Simulation summary

Q: What does hybrid DFT (HSE06) give for AgAuZnGeSe₄ in #82 (remark: doubtful: the cell and its end members may not have kept one structure)?
A: The ΔE_mix vs. I4̄ Ag₂ZnGeSe₄ and I4̄ Au₂ZnGeSe₄ is -2.428 meV atom⁻¹.